* hydroxylated α-cristobalite SiO2(101) with 4.9 single silanols per nm², reaction O-SiPh(OMe)2* + H2O → O-Si(OH)(OMe)2* + C6H6 (co-reactant's ligand exchange; following O-H* + SiPh(OMe)3 → O-SiPh(OMe)2* + MeOH; the grafted Si is bonded to one O of the surface), 1.63 nm² cell: transition-state theory on ωB97M-V//r2SCAN+rVV10 (remark: r2SCAN+rVV10 missed its lab check on barriers) log10 of the rate in s⁻¹ per unoccupied site for gas-phase reactant at 1 Torr crossing the barrier at 100 °C -19.5, log10 of the rate in s⁻¹ per unoccupied site for gas-phase reactant at 1 Torr crossing the barrier at 200 °C -15.1, log10 of the rate in s⁻¹ per unoccupied site for gas-phase reactant at 1 Torr crossing the barrier at 300 °C -12.1, log10 of the rate in s⁻¹ per unoccupied site for gas-phase reactant at 1 Torr crossing the barrier at 400 °C -10.1, log10 k (s⁻¹) for barrier crossing from the adsorbed state, 100 °C -16.9, log10 k (s⁻¹) for barrier crossing from the adsorbed state, 200 °C -10.7
* β-Si3N4(0001) terminated with 6.0 NH2 and 6.0 NH groups per nm², reaction N-H* + InMe3 → N-InMe2* + CH4 (first ligand exchange), 1.50 nm² cell: transition-state theory on RPBE//r2SCAN+rVV10 (remark: r2SCAN+rVV10 missed its lab check on barriers) log10 of the rate in s⁻¹ per unoccupied site for gas-phase reactant at 1 Torr crossing the barrier at 100 °C -16.9, log10 of the rate in s⁻¹ per unoccupied site for gas-phase reactant at 1 Torr crossing the barrier at 200 °C -13.4, log10 of the rate in s⁻¹ per unoccupied site for gas-phase reactant at 1 Torr crossing the barrier at 300 °C -11.2, log10 of the rate in s⁻¹ per unoccupied site for gas-phase reactant at 1 Torr crossing the barrier at 400 °C -9.5
* hydrogen-covered (000-1) face of 4H-SiC with bilayer-high surface steps, reaction SiHCl(g) + H* → SiH2Cl* (insertion in a surface bond) at a surface Si atom at a step's edge, 2.62 nm² cell: transition-state theory on RPBE//r2SCAN+rVV10 (remark: not checked against measurements) log10 of the rate in s⁻¹ per unoccupied site for gas-phase reactant at 1 Torr crossing the barrier at 1100 °C 0.6, log10 of the rate in s⁻¹ per unoccupied site for gas-phase reactant at 1 Torr crossing the barrier at 1350 °C 0.9, log10 of the rate in s⁻¹ per unoccupied site for gas-phase reactant at 1 Torr crossing the barrier at 1600 °C 1.1
* 2×1-reconstructed Si(001), otherwise H-terminated, reaction SiH3Cl(g) → SiH2Cl* + H* (dissociative adsorption) at the two atoms of one dimer (bare Ge and bare Ge), 2.36 nm² cell: transition-state theory on r2SCAN+rVV10 (remark: this method missed its lab check on barriers) log10 of the rate in s⁻¹ per unoccupied site for gas-phase reactant at 1 Torr crossing the barrier at 400 °C 1.8, log10 of the rate in s⁻¹ per unoccupied site for gas-phase reactant at 1 Torr crossing the barrier at 600 °C 1.9, log10 of the rate in s⁻¹ per unoccupied site for gas-phase reactant at 1 Torr crossing the barrier at 800 °C 2.0, log10 of the rate in s⁻¹ per unoccupied site for gas-phase reactant at 1 Torr crossing the barrier at 1000 °C 2.1, log10 k (s⁻¹) for barrier crossing from the adsorbed state, 400 °C 9.8, log10 k (s⁻¹) for barrier crossing from the adsorbed state, 600 °C 10.4
* Si(100)-(2×1), with one F on each dimer atom, etch step (*Ge)(*Si)(*SiF)SiF + HF(g) → (*Ge)(*Si)SiF2 + *SiHF (HF breaking the Si-Si dimer bond; Ge in place of one of the site's Si neighbours), 1.18 nm² cell: transition-state theory on ωB97M-V//r2SCAN+rVV10 (remark: r2SCAN+rVV10 missed its lab check on barriers) base-10 logarithm of the forward rate per unoccupied site in s⁻¹, from the gas at 1 Torr, 25 °C -18.1, base-10 logarithm of the forward rate per unoccupied site in s⁻¹, from the gas at 1 Torr, 250 °C -8.9, base-10 logarithm of the forward rate per unoccupied site in s⁻¹, from the gas at 1 Torr, 600 °C -4.0, log10 k (k in s⁻¹) at 25 °C, starting from the adsorbed state -14.9, log10 k (k in s⁻¹) at 250 °C, starting from the adsorbed state -3.1, log10 k (k in s⁻¹) at 600 °C, starting from the adsorbed state 3.1
* H-terminated Ge(110) (one H per surface Ge atom), etch step (*Ge)(*GeH)2GeH + HF(g) → (*GeH)2GeHF + *GeH (HF breaking the Ge-Ge back bond), 1.36 nm² cell: transition-state theory on RPBE//r2SCAN+rVV10 (remark: r2SCAN+rVV10 missed its lab check on barriers) log10 of the forward rate per vacant site (s⁻¹) from the gas at a reactant partial pressure of 1 Torr and 25 °C -26.5, log10 of the forward rate per vacant site (s⁻¹) from the gas at a reactant partial pressure of 1 Torr and 250 °C -13.7, log10 of the forward rate per vacant site (s⁻¹) from the gas at a reactant partial pressure of 1 Torr and 600 °C -6.9
* clean (001)-oriented slab of monoclinic HfO2, etch step CHF3(g) → CHF2 (on 1 Hf and 1 O) + F (on 2 Hf) (CHF3 breaking its C-F bond), 1.06 nm² cell: transition-state theory on HSE06-D3(BJ)//r2SCAN+rVV10 (remark: not checked against measurements; the surface is metastable, as it has a lower form) base-10 logarithm of the forward rate per unoccupied site in s⁻¹, from the gas at 1 Torr, 25 °C -1.8, base-10 logarithm of the forward rate per unoccupied site in s⁻¹, from the gas at 1 Torr, 250 °C -0.2, base-10 logarithm of the forward rate per unoccupied site in s⁻¹, from the gas at 1 Torr, 600 °C 0.9, log10 k (k in s⁻¹) at 25 °C, starting from the adsorbed state 1.5, log10 k (k in s⁻¹) at 250 °C, starting from the adsorbed state 6.3, log10 k (k in s⁻¹) at 600 °C, starting from the adsorbed state 9.0